| Compound | Case | Functional | Remark | Fermi level, counted upwards from the conduction band minimum, at which the ion takes two electrons and parts into a neutral O vacancy and a distant ion (charge +1) [eV] |
|---|---|---|---|---|
| one F atom replacing one O atom in amorphous In-Zn oxide (In:Zn atomic ratio 1:1) | at an O site originally bonded to Zn at 1.96 Å, In at 2.09 Å, In at 2.14 Å, Zn at 2.22 Å | DD-PBE0 | a learned potential made the glass; not checked against measurements; one site in one model | 0.44 |